Computed values

monoclinic HfO2 (P21/c), Sc on Hf's site next to Y on Hf's site, in its lowest form at each charge by HSE06 hybrid DFT (remark: the pair may not be bound; its two charges lie on unlike sites or axes; not checked against measurements) -> transition level above valence band (0/-2) 1.18 eV, pressure coefficient of the transition level's height above the valence band (0/-2) 1 meV/GPa, pressure coefficient of the transition level's depth below the conduction band (0/-2) -1 meV/GPa
ordered Mg0.25Zn0.75Se (#215), point defect As_Zn, ordered alloy by DD-RSH-CAM -> transition level above valence band (+2/+1) 0.65 eV, transition level below conduction band (+2/+1) 2.72 eV, transition level above valence band (+1/0) 2.14 eV, transition level below conduction band (+1/0) 1.23 eV, transition level above valence band (0/-1) 2.75 eV, transition level below conduction band (0/-1) 0.63 eV